* monoclinic Sr$_2$Hg$_4$In$_2$BiSb (Cm): r2SCAN Bi–neighbour distance averaged over the 7 closest atoms 3.225 angstrom, Sb–neighbour distance averaged over the 7 closest atoms 3.164 angstrom
* trigonal SrLaCu$_2$As$_2$ (P$\bar{3}$m1), barium incorporated on the strontium sublattice, substituted fraction x = 1/4: PBEsol electronic density of states near the Fermi level (within about 0.4 eV) 0.393 states/eV per atom
* MgZr9In2 (P4/mmm), Ca substituting for Mg, 1 in 4: PBEsol electronic density of states near the Fermi level (within about 0.4 eV) 0.992 states/eV per atom
* A15 Nb3Al (Pm-3n), Ir substituting for Nb, 1 in 24: OFR2 (remark: doubtful: it includes the strain energy of another functional's geometry) ΔE$_{sub}$ -1.49 eV